Calculated properties

At the HSE06 level, an aluminum–boron defect pair (Al_B–B_N) in hexagonal boron nitride (at the measured lattice, charge -1, spin 1/2, about Cs symmetry, nucleus: N with 2 B at 1.41 Å and 1 Al at 1.77 Å, 3.13 Å from the atom with the most spin, mean of 2 alike) shows a principal component of A(¹⁴N) with the smallest absolute value of 4.17 MHz, a nitrogen-14 hyperfine interaction tensor eigenvalue with the middle absolute value of 4.23 MHz, a largest-magnitude principal value of the ¹⁴N hyperfine tensor of 7.12 MHz and a core spin-polarisation contribution to the ¹⁴N Fermi contact term of -0.73 MHz.

At the DD-RSH-CAM level, a barium dopant on an yttrium site (Ba_Y) in yttrium aluminum garnet (YAG) (remark: a lower state may be missing; this method missed its lab check on levels) shows an E_ZPL (electron capture, initial charge 0) of 5.74 eV, a reorganisation energy λ for electron capture by a centre of charge 0 of 1.35 eV, an average vibrational quantum for electron capture by a centre of charge 0 of 67 meV, a lower limit of the Huang-Rhys parameter for electron capture at q = 0 of 20.3, a classical ΔE_b for nonradiative electron capture at charge 0 of 3.55 eV and a free-to-bound emission peak (radiative electron capture, initial q = 0) of 4.39 eV.

According to r²SCAN on HSE06 geometries, Zr on Si's site next to interstitial F in α-quartz SiO2 in P3221 (charge 0, spin 1/2, about C1 symmetry, nucleus: Si with 4 O at 1.60 to 1.67 Å, 1.67 Å from the atom with the most spin) (remark: the isotropic part lacks core polarization) has a ²⁹Si isotropic hyperfine coupling constant of 21.2 MHz and an anisotropic part b of the silicon-29 hyperfine interaction (where A∥ = a + 2b) of -0.80 MHz.

According to PBEsol ΔSCF on r²SCAN+rVV10 geometries, a Cl atom (bonded to 2 Hf of the surface) of reacted SiMe2Cl2 (split into C2H6ClSi (on Hf and O) and Cl (on Hf)) on clean m-HfO₂(1̄11) (adsorbed at an areal density of 0.76/nm²) (remark: its lab check passed, but had no case like this; other products may be lower) has a binding energy E_b of the chlorine 2p3/2 level with respect to the vacuum level of the surface without adsorbates (calibrated to one measured line) of 203.63 eV.